Computed values

DFT-PBEsol predicts that Fe5CoNi4 (P4/m) (remark: without LO-TO splitting) has a highest phonon wavenumber at q = 0 (without LO–TO splitting) of 307 1/cm. DFT-r2SCAN predicts that a Sn atom occupying a Cd lattice site (Sn_Cd) in magnesium cadmium zinc oxide (MgCdZn2O4) (R3m) (on 1 of 4 sublattice sites) has a unit-cell parameter a of 3.280 Å, a c lattice constant of 33.34 Å, a ⟨d⟩ from the doped site to its 4 NNs of 2.183 Å and a volumetric strain based on volume per atom of 0.558 %. DFT-PBEsol predicts that Na5Cl4Br (C2/m) has a VRH shear modulus G of 14.49 GPa, a Young's modulus E in the Hill approximation of 36.37 GPa, a Poisson's ratio from the Hill-averaged bulk and shear moduli of 0.255, a longitudinal wave velocity of the polycrystalline aggregate of 4.237 km/s and a transverse wave speed c_T in a polycrystalline solid of 2.430 km/s. r2SCAN+D3(BJ) predicts that a Na atom occupying a Bi lattice site (Na_Bi) (6-fold site) in laitakarite (Bi4Se3) (on 1 of 16 sublattice sites) has a unit-cell parameter a of 4.220 Å, a c lattice constant of 41.01 Å, a ⟨d⟩ from the doped site to its 6 NNs of 3.000 Å and a volumetric strain based on volume per atom of -1.537 %. DFT-r2SCAN gives a Nb atom occupying a Ta lattice site (Nb_Ta) in calcium tantalum oxide (Ca2Ta2O7) (C2/m) (on 1 of 6 sublattice sites) an energy of substitution of 0.5 eV. DFT-PBEsol predicts that a (100)-oriented surface of silver copper tin telluride (Ag2CuSnTe4) (I-42m) (15.3 Å thick film) has a theoretical E_gap of 0.0 eV. DFT-HSE06 gives CuGaSe2 (I-42m) a VRH shear modulus G of 9.25 GPa, a Young's modulus E in the Hill approximation of 25.20 GPa, an elastic tensor component C11 of 69.66 GPa, an elastic tensor component C12 of 56.15 GPa, an elastic tensor component C13 of 16.18 GPa and an elastic tensor component C33 of 24.07 GPa. r2SCAN+rVV10 predicts that Fe substituting for Mn in YCuMnTe3 (Cmcm) (1 in 6) has a DOS within ~0.4 eV of E_F of 0.122 states/eV per atom, an electron spin polarization in an energy window around E_F of -29.84 %, a M_tot per cell of 28.97 Bohr magnetons and a max. atomic spin moment m_s of 4.398 Bohr magnetons. r2SCAN+SOC predicts that a (10-11)-oriented surface of La4InGa2 intermetallic (R-3m) (4.5 Å thick film) has a DOS within ~0.2 eV of E_F of 1.147 states/eV per atom. PET-OMat-S (machine-learned potential) gives a neutral Ca vacancy in CaZr3N4 (P63/mmc) (48-atom cell, from the pure elements) an E_f of 2.4 eV. DFT-r2SCAN predicts that iridium germanide (IrGe2) (Fm-3m) has a cell volume per atom of 17 A^3/atom. DFT-r2SCAN predicts that a neutral S self-interstitial (S_i) in W3MoS6Se2 (P-6m2) (36-atom simulation cell, with respect to the elemental phases) (remark: doubtful: it includes the strain energy of another functional's geometry) has an E_f of 1.5 eV. HSE12s+SOC predicts that the (110) surface of WMoGe2Si2 (P4/mmm) (9.2 Å film) has a DOS within ~0.2 eV of E_F of 0.418 states/eV per atom. DFT-HSE06 gives a (100) film of CaFeNiAs2 (about 8 Å thick, with Bi for the outermost As) (remark: doubtful) a WF of 4.1 eV. DFT-r2SCAN predicts that an Au atom occupying an Ag lattice site (Au_Ag) in Ag3TaSSe3 (R3m) (on 1 of 12 sublattice sites) has a theoretical maximum bandgap in the neighbourhood of the Fermi energy of 1.740 eV and a theoretical electronic gap between occupied and empty levels of 1.740 eV. DFT-PBEsol predicts that Nb substituting for Mn in PtMn (P4/mmm) (1 in 16) has a ⟨d⟩ from the doped site to its 12 NNs of 2.728 Å and a volumetric strain based on volume per atom of 0.811 %. DFT (LDA) predicts that an Al atom occupying a B lattice site (Al_B) (next to 3 N) in B5N4As (Imm2) (on 1 of 25 sublattice sites) has a DOS within ~0.4 eV of E_F of 0.028 states/eV per atom. DFT-PBEsol predicts that MoRh3Al2 intermetallic (P4/mmm) has an elastic tensor component C33 of 354.4 GPa, an elastic tensor component C44 of 159.6 GPa, a Poisson's ratio from the Hill-averaged bulk and shear moduli of 0.263, a longitudinal wave velocity of the polycrystalline aggregate of 6.681 km/s, a transverse wave speed c_T in a polycrystalline solid of 3.788 km/s and a Debye temperature from elastic wave velocities of 526.8 K. DFT-PBEsol predicts that an O atom occupying a F lattice site (O_F) in titanium fluoride (TiF3) (Pm-3m) (on 1 of 24 sublattice sites) has a DOS within ~0.4 eV of E_F of 0.522 states/eV per atom, an electron spin polarization in an energy window around E_F of 81.27 %, a M_tot per cell of 7 Bohr magnetons and a max. atomic spin moment m_s of 0.754 Bohr magnetons. HSE06+SOC predicts that a neutral missing Nb atom (v_Nb) in NbTeBr3 (P2/c) (supercell of 40 atoms) has a theoretical maximum bandgap in the neighbourhood of the Fermi energy of 0.950 eV, a theoretical electronic gap between occupied and empty levels of 0.950 eV, a M_tot per cell of 0.992 Bohr magnetons, a max. atomic spin moment m_s of 0.411 Bohr magnetons and a maximum absolute site-resolved orbital moment m_orb of 0.003 Bohr magnetons. DFT (LDA) predicts that L12 Ag3In (remark: doubtful) has a DOS within ~0.4 eV of E_F of 0.326 states/eV per atom. r2SCAN+SOC gives a (110)-oriented surface of BaCa2Mg intermetallic (P4mm) (11.6 Å thick film) (remark: doubtful: it includes the strain energy of another functional's geometry) a surface energy γ of 0.5 J/m². DFT-PBEsol predicts that a (311)-oriented surface of Cu3Sn intermetallic (Pm-3m) (10.3 Å thick film) has a WF of 4.5 eV. DFT-HSE06 predicts that a (101)-oriented surface of sodium beryllium phosphide (NaBeP) (P4/nmm) (13.0 Å thick film) has an ionization energy of 4.7 eV.